Simulation summary

r2SCAN+U shifted to the HSE06 gap run on FrMnFeF6 (space group Imma) finished: long-wavelength refractive index = 1.62, ε∞ = 2.62, RI at 589 nm = 1.74, Δn (long-wavelength limit) = 0.068, Δn at 589 nm = 0.255, optical absorption edge at 1 μm⁻¹ (direct transitions only) = 1.98 eV
r2SCAN shifted to the HSE06 gap + SOC run on RaPb2Se3 (space group Immm) finished: long-wavelength refractive index = 3.33, ε∞ = 11.1, RI at 589 nm = 4.14, Δn (long-wavelength limit) = 0.235, Δn at 589 nm = 0.331, optical absorption edge at 1 μm⁻¹ (direct transitions only) = 1.41 eV
r2SCAN shifted to the HSE06 gap + SOC run on Ba2ThCd2Sb4 (space group C2/m) finished: long-wavelength refractive index = 3.89, ε∞ = 15.1, RI at 589 nm = 4.26, Δn (long-wavelength limit) = 0.202, Δn at 589 nm = 0.854, optical absorption edge at 1 μm⁻¹ (direct transitions only) = 0.48 eV
r2SCAN shifted to the HSE06 gap run on Na2CeNpS4 (space group P2/m) finished: long-wavelength refractive index = 2.26, ε∞ = 5.12, RI at 589 nm = 2.46, Δn (long-wavelength limit) = 0.267, Δn at 589 nm = 0.451, optical absorption edge at 1 μm⁻¹ (direct transitions only) = 2.25 eV
r2SCAN+U shifted to the HSE06 gap run on Mn2Fe3Sb(PO4)6 (space group R3) finished: long-wavelength refractive index = 1.74, ε∞ = 3.04, RI at 589 nm = 1.78, Δn (long-wavelength limit) = 0.022, Δn at 589 nm = 0.021, reciprocal dispersive power = 24
r2SCAN shifted to the HSE06 gap run on CuCdAlS3 (space group Cm) finished: long-wavelength refractive index = 2.37, ε∞ = 5.61, RI at 589 nm = 2.54, Δn (long-wavelength limit) = 0.063, Δn at 589 nm = 0.064, optical absorption edge at 1 μm⁻¹ (direct transitions only) = 2.25 eV
r2SCAN+rVV10 shifted to the HSE06 gap run on C9H11ClN4 (space group P-1) finished: long-wavelength refractive index = 1.77, ε∞ = 3.14, RI at 589 nm = 1.83, Δn (long-wavelength limit) = 0.518, Δn at 589 nm = 0.612, reciprocal dispersive power = 17
r2SCAN+rVV10 shifted to the HSE06 gap run on C13H9N3O4Se (space group P-1) finished: long-wavelength refractive index = 1.94, ε∞ = 3.76, RI at 589 nm = 2.05, Δn (long-wavelength limit) = 0.643, Δn at 589 nm = 0.784, reciprocal dispersive power = 10
r2SCAN shifted to the HSE06 gap run on SrZnAsO (space group P-3m1) finished: long-wavelength refractive index = 2.61, ε∞ = 6.81, RI at 589 nm = 2.93, Δn (long-wavelength limit) = 0.172, Δn at 589 nm = 0.409, optical absorption edge at 1 μm⁻¹ (direct transitions only) = 2.24 eV
r2SCAN+U shifted to the HSE06 gap run on NaMo3O8 (space group C2/m) finished: long-wavelength refractive index = 2.13, ε∞ = 4.55, RI at 589 nm = 2.32, Δn (long-wavelength limit) = 0.049, Δn at 589 nm = 0.164, optical absorption edge at 1 μm⁻¹ (direct transitions only) = 2.60 eV
r2SCAN+rVV10 shifted to the HSE06 gap run on FrLuSe2 (space group R-3m) finished: long-wavelength refractive index = 2.35, ε∞ = 5.52, RI at 589 nm = 2.50, Δn (long-wavelength limit) = 0.036, Δn at 589 nm = 0.039, optical absorption edge at 1 μm⁻¹ (direct transitions only) = 2.92 eV
r2SCAN shifted to the HSE06 gap run on Na2SbB3O8 (space group P21/c) finished: long-wavelength refractive index = 1.63, ε∞ = 2.65, RI at 589 nm = 1.64, Δn (long-wavelength limit) = 0.049, Δn at 589 nm = 0.052, reciprocal dispersive power = 62